Crystal	Symmetry	Case	Method	Remark	E_form [eV]
La3SnSb2	Immm	neutral Sn-on-Sb antisite, 30-atom cell, from the pure elements	SOGGA	doubtful: it includes the strain energy of another functional's geometry	1.3
scandium indium aluminum nitride (Sc3In3AlN7)	R3m, no. 160	neutral antisite Sc on the In sublattice (site 2 of 3), 42-atom cell, from the pure elements	PET-MAD-S 1.6 (machine-learned potential)	-	-4.7
NbO-type tungsten mononitride	-	neutral interstitial H, 48-atom cell, N-rich	HSE06 hybrid DFT	doubtful: it includes the strain energy of another functional's geometry	0.4
copper indium antimonide (Cu4InSb)	F-43m, no. 216	neutral antisite Sb on the Cu sublattice, 24-atom cell, from the pure elements	MACE-MPA-0 (machine-learned potential)	-	1.2
intermetallic Pt6AuIn	P4/mmm, no. 123	neutral antisite Pt on the Au sublattice, 32-atom cell, from the pure elements	mBEEF	doubtful: it includes the strain energy of another functional's geometry	-0.2
indium gallium aluminum arsenide (InGa2AlAs4)	Amm2, no. 38	neutral antisite Ga on the As sublattice (next to 2 Ga and 2 In), 64-atom cell, from the pure elements	DFT-LDA	doubtful: it includes the strain energy of another functional's geometry	1.9
intermetallic PtPd	P-6m2, no. 187	neutral Pd vacancy, 36-atom cell, Pt-rich	PET-OMAD-S (machine-learned potential)	-	1.1
intermetallic Fe3PtNi4	R-3m, no. 166	neutral antisite Ni on the Fe sublattice, 32-atom cell, from the pure elements	DFT (PBEsol)	-	-0.2
Ga5AlN5As	Cm, no. 8	neutral Ga vacancy (site 1 of 5), 36-atom cell, from the pure elements	HSE06 hybrid DFT	doubtful: it includes the strain energy of another functional's geometry	1.4
CdZn3S2Se2	P-4m2	neutral Cd interstitial, 32-atom cell, from the pure elements	r2SCAN meta-GGA	-	3.4
silver mercury iodide (AgHg2I5)	P1, no. 1	neutral antisite Hg on the I sublattice (site 4 of 5), 32-atom cell, from the pure elements	optB88-vdW	doubtful: it includes the strain energy of another functional's geometry	2.2
W4Mo	I4/m	neutral W-on-Mo antisite, 25-atom cell, W-rich	HSE06 hybrid DFT	doubtful: it includes the strain energy of another functional's geometry	0.0
tin chromium telluride (SnCr2Te4)	I4_1/amd, no. 141	neutral Sn vacancy, 28-atom cell, from the pure elements	PET-OMat-S (machine-learned potential)	-	0.2
Ge4Bi3InTe10	Pm	neutral Ge-on-Te antisite (site 10 of 10), 36-atom cell, from the pure elements	PET-OMAD-S (machine-learned potential)	doubtful: it includes the strain energy of another functional's geometry	1.3
Y8SbTe4Se3	R-3m, no. 166	neutral Se vacancy, 32-atom cell, from the pure elements	DFT (PBEsol)	-	4.4
intermetallic SrPt2Zn3	P6/mmm, no. 191	neutral Sr self-interstitial, 36-atom cell, from the pure elements	HSE06 hybrid DFT	doubtful: it includes the strain energy of another functional's geometry	3.3